First-principles data

Crystal & Case & Method & Remark & ¹⁷O NMR quadrupolar coupling parameter C_Q [MHz] \\
\hline
low-density non-crystalline InGaZnO$_{4}$ (mass density 5.53 g/cm³) & O atom (bonded to 1 Ga and 2 Zn; 3.95 Å from the defect) at interstitial H (charge +1; as a hydroxyl; nearest metals Ga at 2.3 Å, Ga at 2.3 Å, Zn at 2.5 Å, In at 2.9 Å and In at 3.0 Å) & LAK on r²SCAN geometries & such values missed their lab check; a learned potential made the glass; includes a lasting rearrangement of the glass & 4.75 \\